Computed values

formula, system, functional, remark, result
"multilayer MoS2 (layers: 5, stacking: AbA CaC AcA CbC BcB)", "sites lettered from the bottom, anions in capitals", rev-vdW-DF2 with spin-orbit coupling, not checked against measurements, "difference in mean electrostatic potential at the atomic sites (layer 2 minus layer 1, counted from the bottom) 69.8 mV; difference in mean electrostatic potential at the atomic sites (layer 3 minus layer 2, counted from the bottom) 0.1 mV; difference in mean electrostatic potential at the atomic sites (layer 4 minus layer 3, counted from the bottom) -61.9 mV; difference in mean electrostatic potential at the atomic sites (layer 5 minus layer 4, counted from the bottom) -10.2 mV"
5-layer stack of BN in Ab Bc Ab Bc Ab stacking, "sites lettered from the bottom, anions in capitals", rev-vdW-DF2 with spin-orbit coupling, not checked against measurements, "difference in mean electrostatic potential at the atomic sites (layer 2 minus layer 1, counted from the bottom) 157.0 mV; difference in mean electrostatic potential at the atomic sites (layer 3 minus layer 2, counted from the bottom) -128.7 mV; difference in mean electrostatic potential at the atomic sites (layer 4 minus layer 3, counted from the bottom) 128.7 mV; difference in mean electrostatic potential at the atomic sites (layer 5 minus layer 4, counted from the bottom) -157.0 mV"
a 3-layer stack of InSe in AbbA CaaC AccA stacking, "sites lettered from the bottom, anions in capitals", optB86b-vdW, not checked against measurements, "difference in mean electrostatic potential at the atomic sites (layer 2 minus layer 1, counted from the bottom) 25.2 mV; difference in mean electrostatic potential at the atomic sites (layer 3 minus layer 2, counted from the bottom) -18.9 mV"
7-layer stack of H-MoTe2 in AbA BcB CaC AbA BcB CaC AbA stacking, "sites lettered from the bottom, anions in capitals", LDA, not checked against measurements, "difference in mean electrostatic potential at the atomic sites (layer 2 minus layer 1, counted from the bottom) -54.8 mV; difference in mean electrostatic potential at the atomic sites (layer 3 minus layer 2, counted from the bottom) -69.8 mV; difference in mean electrostatic potential at the atomic sites (layer 4 minus layer 3, counted from the bottom) -69.6 mV; difference in mean electrostatic potential at the atomic sites (layer 5 minus layer 4, counted from the bottom) -69.5 mV; difference in mean electrostatic potential at the atomic sites (layer 6 minus layer 5, counted from the bottom) -69.5 mV; difference in mean electrostatic potential at the atomic sites (layer 7 minus layer 6, counted from the bottom) -79.8 mV"
"stack of α-In2Se3-type Ga2Se3 (fourfold side up), α-In2Se3-type Ga2Se3 (fourfold side down) and α-In2Se3-type Ga2Se3 (fourfold side up) (bottom to top) in AcBbA BcCaB CbAaC stacking", "sites lettered from the bottom, anions in capitals", HSE06 on r2SCAN+rVV10 geometries, not checked against measurements, "difference in mean electrostatic potential at the atomic sites (layer 2 minus layer 1, counted from the bottom) -6.8 mV; difference in mean electrostatic potential at the atomic sites (layer 3 minus layer 2, counted from the bottom) 24.6 mV"
a 5-layer stack of WS2 in AbA BaB AcA CaC AcA stacking, "sites lettered from the bottom, anions in capitals", rev-vdW-DF2, not checked against measurements, "difference in mean electrostatic potential at the atomic sites (layer 2 minus layer 1, counted from the bottom) 8.4 mV; difference in mean electrostatic potential at the atomic sites (layer 3 minus layer 2, counted from the bottom) -60.7 mV; difference in mean electrostatic potential at the atomic sites (layer 4 minus layer 3, counted from the bottom) -0.8 mV; difference in mean electrostatic potential at the atomic sites (layer 5 minus layer 4, counted from the bottom) -8.1 mV"
"multilayer WSe2 (layers: 5, stacking: AbA BaB AcA CbC BcB)", "sites lettered from the bottom, anions in capitals", rev-vdW-DF2 with spin-orbit coupling, not checked against measurements, "difference in mean electrostatic potential at the atomic sites (layer 2 minus layer 1, counted from the bottom) 8.8 mV; difference in mean electrostatic potential at the atomic sites (layer 3 minus layer 2, counted from the bottom) -51.6 mV; difference in mean electrostatic potential at the atomic sites (layer 4 minus layer 3, counted from the bottom) -52.3 mV; difference in mean electrostatic potential at the atomic sites (layer 5 minus layer 4, counted from the bottom) -10.7 mV"
8-layer MoSe2 nanosheet with atomic planes ordered AbA BcB CaC AbA BcB CaC AbA BcB from bottom to top, "sites lettered from the bottom, anions in capitals", LDA, not checked against measurements, "difference in mean electrostatic potential at the atomic sites (layer 2 minus layer 1, counted from the bottom) -53.7 mV; difference in mean electrostatic potential at the atomic sites (layer 3 minus layer 2, counted from the bottom) -69.0 mV; difference in mean electrostatic potential at the atomic sites (layer 4 minus layer 3, counted from the bottom) -68.9 mV; difference in mean electrostatic potential at the atomic sites (layer 5 minus layer 4, counted from the bottom) -68.9 mV; difference in mean electrostatic potential at the atomic sites (layer 6 minus layer 5, counted from the bottom) -68.9 mV; difference in mean electrostatic potential at the atomic sites (layer 7 minus layer 6, counted from the bottom) -69.0 mV"
"stack of α-In2Se3-type In2S3 (fourfold side down), α-In2Se3-type In2S3 (fourfold side down) and α-In2Se3-type In2S3 (fourfold side up) (bottom to top) in AbBcA BcCaB CbAaC stacking", "sites lettered from the bottom, anions in capitals", r2SCAN+rVV10, "not checked against measurements; rough, as the gap is nearly or fully closed", "difference in mean electrostatic potential at the atomic sites (layer 2 minus layer 1, counted from the bottom) -1490.9 mV; 2D electron density gained by layer 2 from layer 1 beneath it -3.41 ×10¹² cm⁻²; difference in mean electrostatic potential at the atomic sites (layer 3 minus layer 2, counted from the bottom) 28.4 mV; 2D electron density gained by layer 3 from layer 2 beneath it -1.23 ×10¹² cm⁻²"
3-layer GaSe in γ-type (AbbA BccB CaaC) stacking, "sites lettered from the bottom, anions in capitals", rev-vdW-DF2 with spin-orbit coupling, not checked against measurements, "difference in mean electrostatic potential at the atomic sites (layer 2 minus layer 1, counted from the bottom) -14.1 mV; difference in mean electrostatic potential at the atomic sites (layer 3 minus layer 2, counted from the bottom) -34.9 mV"